DFT results

monoclinic F8NaO4Rb4VW (#8) by r2SCAN+rVV10 => G-modulus 11 GPa, modulus of elasticity 30 GPa